First-principles data

formula & case & theory & remark & shortest Si–O bond length [Å] & d$_{max}$(Si–O) [Å] & bond length between surface Si and adsorbate Cl [Å] \\
\hline
dehydrated amorphous SiO$_{2}$ surface exposing strained silicon atoms and bearing 1.4 free OH groups per square nanometer & surface Si atom (bonded to 4 O, and to Cl of the adsorbate; 1.5 Å below the adsorbate-free surface's top heavy atom) beside intact adsorbed MoOCl4, adsorption density 0.69 nm⁻² & r2SCAN+rVV10 & one small patch, and a learned potential made the glass; the surface is metastable, as it has a lower form; at best metastable, as a reacted form is lower & 1.66 & 1.90 & 2.24 \\